- NbSCl (P21/m): r²SCAN volume 22 Å³ per atom
- CrAsO$_{4}$ (#109): r2SCAN+U+rVV10 volume 10 Å³ per atom
- Na$_{2}$CsH$_{3}$ (#139): r²SCAN volume 20 Å³ per atom
- CuLuCsSe$_{3}$ (#63): r2SCAN+rVV10 volume 28 Å³ per atom